First-principles data

1. Mo2 Nb1 in Cmmm, at the lattice parameters of WMo2: HISS density of states within about 0.2 eV of the Fermi level 0.392 states/eV per atom
2. Ge4 Ir3 Pt1 in P4/mmm: rVV10 density of states within about 0.2 eV of the Fermi level 0.668 states/eV per atom
3. C2 Cr2 N1 Nb1 in Amm2, at the lattice parameters of NbW2C2N: optPBE-vdW density of states within about 0.2 eV of the Fermi level 0.370 states/eV per atom
4. Pd3 V2 in I4/mmm: DFT (r2SCAN) density of states within about 0.2 eV of the Fermi level 0.968 states/eV per atom
5. TiAl3-type Pd3In, +2% biaxial (110) strain at constant perpendicular cell length: hybrid DFT (HSE06) density of states within about 0.2 eV of the Fermi level 0.283 states/eV per atom, mean Fermi velocity 9.121 10⁵ m/s, energy relative to the unstrained cell 12.65 meV/atom, mean in-plane stress, positive in tension 5.948 GPa
6. Mo1 Pt2 Se4 Te2 in C2/m: rev-vdW-DF2 density of states within about 0.2 eV of the Fermi level 0.405 states/eV per atom, spin polarisation near the Fermi level 44.61 %, largest spin moment on one atom 1.906 μB
7. Cu1 Pb1 Sc1 in F-43m, at the lattice parameters of ScAuPb: DFT (PBEsol) density of states within about 0.2 eV of the Fermi level 0.200 states/eV per atom, mean Fermi velocity 3.842 10⁵ m/s
8. Hf2 Se2 Ta1 Te4 in P3m1: DFT (r2SCAN) density of states within about 0.2 eV of the Fermi level 0.371 states/eV per atom
9. rock-salt ScN, uniaxial strain ε = +1.5% along [111]: DFT (LDA) density of states within about 0.2 eV of the Fermi level 0.035 states/eV per atom, energy relative to the unstrained cell 3.126 meV/atom, uniaxial stress, positive in tension 6.222 GPa
10. Gd2 Ge1 Ni2 Si1 in P-6m2: PBEsol+U density of states within about 0.2 eV of the Fermi level 0.973 states/eV per atom, spin polarisation near the Fermi level -14.66 %, largest spin moment on one atom 7.088 μB
11. Y2ScAg in P4mm, on the lattice of Y2ScZn: DFT (r2SCAN) density of states within about 0.2 eV of the Fermi level 1.463 states/eV per atom, mean Fermi velocity 2.309 10⁵ m/s, Drude plasma energy (mean over directions) 3.261 eV, Drude plasma energy (in the basal plane) 3.681 eV, Drude plasma energy (along c) 2.192 eV, resistivity times mean free path, ρλ (mean over directions) 13.64 10⁻¹⁶ Ω m²
12. Se1 Ti1 in P-6m2, at the lattice parameters of TiS: HISS+SOC density of states within about 0.2 eV of the Fermi level 0.098 states/eV per atom
13. Mg1 Rh5 in P-62m: r2SCAN+D3(BJ) density of states within about 0.2 eV of the Fermi level 1.102 states/eV per atom
14. Pd1 Sn1 in Cmcm: DFT (LDA) density of states within about 0.2 eV of the Fermi level 0.373 states/eV per atom, mean Fermi velocity 7.678 10⁵ m/s
15. Hf1 In1 Ti1 in P4/nmm: r2SCAN+SOC density of states within about 0.2 eV of the Fermi level 0.887 states/eV per atom
16. fluorite-type AuIn2, +1% biaxial (110) strain at constant perpendicular cell length: DFT (r2SCAN) density of states within about 0.2 eV of the Fermi level 0.338 states/eV per atom, mean Fermi velocity 12.01 10⁵ m/s, energy relative to the unstrained cell 1.857 meV/atom, mean in-plane stress, positive in tension 1.329 GPa